DFT results

Compound  Symmetry  Case  expt.  Method  Remark  Result
tetragonal lithium vanadium niobium oxide (LiVNbO4)  P4322  -  -  PBEsol  not the ground state  net magnetic moment μ 0.42 μB/atom
ZrO2  P42/nmc  -3% biaxial strain in the (001) plane  ZrO2 (tetragonal, P42/nmc): smallest direct gap = 5.87 eV (film, nanostructure, 5 nm layers in Al2O3 nanolaminate, Al2O3 absorption subtracted, optical transmission and reflection)  GW (G0W0@PBEsol)  -  calculated smallest valence-to-conduction band gap at the same k-point 5.982 eV